Computed values

Ta2CSi in Pmmn, at 12 GPa; LDA (VWN); computed energy band gap 0.00 eV
alpha-NaCoO₂, +2.4% [11̄00] uniaxial strain, lateral dimensions fixed; vdW-DF2; computed energy band gap 0.79 eV
cubic LaYTi₂S₆ in Fm3̄m; r2SCAN; computed energy band gap 0.00 eV
orthorhombic W₅GeSi₂ in Ima2; PBEsol; computed energy band gap 0.00 eV